Computed values

crystal; space group; theory; result
Hf4C3; R-3m; MS-B86bl; D(E) averaged from about 0.2 eV below to about 0.2 eV above EF 0.373 states/eV per atom
HgCdMg2Se4; P3m1, No. 156; HSEsol; computed lowest direct band-gap energy E_dir 1.291 eV